compound & space group & case & theory & theoretical band gap [eV] \\
\hline
CrZr4N5 & R-3m & +2.4% uniaxial strain along [0001] & PBEsol+DMFT & 0.00 \\
Au5Ta & P4/mmm & +1.5% uniaxial strain along [100], other dimensions held & GGA-PBEsol & 0.00 \\
Os6BSi2 & P-62m & on the lattice of Fe6BSi2 & AM05 & 0.00 \\
CH6F6N3As & R-3m & at 3 GPa & GGA-PBEsol & 3.04 \\